[r²SCAN] zinc telluride, hydrogen dopant on a tellurium site, charge +1, H relaxed off the site, like an interstitial beside a vacancy: interatomic distance from H to each of its 2 nearest Zn among the neighbours of H and of its original site = 1.78 Å, spring constant for stretching between hydrogen and each of the 2 closest zinc atoms adjacent to it or to its initial position = 1.6 eV/Å², hydrogen–zinc separation for the 3rd to 4th closest Zn atoms in the combined coordination environment of H and its starting site = 4.00 Å, k_stretch(H–Zn) for the 3rd–4th closest Zn to H among those adjacent to it or to its initial site = -0.1 eV/Å²